DFT results

HSE06 gives a Zn$_{2}$BaSi$_{2}$(100) slab [I4/mmm, #139] (8.9 Å film) (remark: doubtful: it includes the strain energy of another functional's geometry) a specific surface energy of 0.8 J m⁻².

vdW-DF2 gives InZn$_{2}$Hf$_{3}$ [P4/mmm, #123] an average volume per atom of 21 Å³ per atom.

MACE-MPA-0 (machine-learned potential) gives neutral V$_{Ru}$ in Al$_{3}$Co$_{2}$Ru [P4/mmm, #123] (24-atom cell, from the pure elements) a defect formation energy of 1.2 eV.

r2SCAN gives a GaCuZr(100) slab [Pnma, #62] (9.7 Å film) an average nearest-neighbor distance of 2.545 Å, a film thickness t from the outermost nuclear positions of 9.060 Å and a minimum nearest-neighbour distance of 2.406 Å.

BEEF-vdW predicts that a 2D slab of Pt$_{2}$Hf$_{2}$S$_{3}$Se$_{5}$ has a theoretical max. energy gap near E$_{F}$ of 0.625 eV and a theoretical E$_{LUMO}$ − E$_{HOMO}$ of 0.625 eV.

r2SCAN+SOC predicts that GaAuPt$_{6}$ [P4/mmm, #123] has an average DOS within approximately ±0.4 eV of the Fermi level of 0.820 states/eV per atom.

MACE-MPA-0 (machine-learned potential) gives SnMg$_{2}$SiAs$_{4}$ [I$\bar{4}$, #82] a C44 of 29.83 GPa, a Hill-averaged Poisson ratio of 0.347, a longitudinal wave speed c$_{L}$ in a polycrystal of 4.868 km/s, a transverse wave speed c$_{T}$ in a polycrystalline solid of 2.353 km/s and a Debye temperature derived from elastic moduli of 265.4 K.

MS1 predicts that neutral V$_{N}$ (site 1 of 3) in Zr$_{3}$Hf$_{3}$CN$_{3}$ [Cm, #8] (30-atom cell) has an average DOS within approximately ±0.4 eV of the Fermi level of 0.512 states/eV per atom.

PBEsol predicts that neutral W$_{Mo}$ (next to 6 Mo and 2 W) in Mo$_{8}$W [I4/mmm, #139] (27-atom cell, W-rich) has a defect formation energy of 0.0 eV.

r2SCAN gives a ZnAuNi$_{2}$(100) slab [I$\bar{4}$m2, #119] (5.6 Å film) an average DOS within approximately ±0.2 eV of the Fermi level of 1.218 states/eV per atom.

HSE06 gives neutral V$_{Mg}$ in TlHgYMg [F$\bar{4}$3m, #216] (32-atom cell, from the pure elements) (remark: doubtful: it includes the strain energy of another functional's geometry) a defect formation energy of 1.1 eV.

r2SCAN gives AgPt$_{5}$ [P4/mmm, #123] a heat of formation of 0.0 eV atom⁻¹.

HSE06 gives LaFe3Ge2 [P63/mmc] an average DOS within approximately ±0.4 eV of the Fermi level of 0.403 states/eV per atom, a degree of spin polarisation around E$_{F}$ of -15.03 % and a maximum local spin moment of 2.964 Bohr magnetons.

HISS gives SnAl$_{2}$ZnO$_{6}$ [R3, #146] a theoretical max. energy gap near E$_{F}$ of 5.919 eV and a theoretical E$_{LUMO}$ − E$_{HOMO}$ of 5.919 eV.

HSE06 gives Ti$_{3}$ZrZn$_{2}$O$_{10}$ [Cm, #8] an a of 9.883 Å, a unit-cell edge length b of 3.771 Å, a unit-cell parameter c of 10.24 Å, a mass per unit volume of 4.576 g/cm³, an average nearest-neighbor distance of 1.906 Å and a β (conventional cell) of 91.16 deg.

PBEsol predicts that the (10-10) surface of Mg2Pd3Sn [P-3m1] (15.6 Å film) has a specific surface energy of 1.3 J m⁻².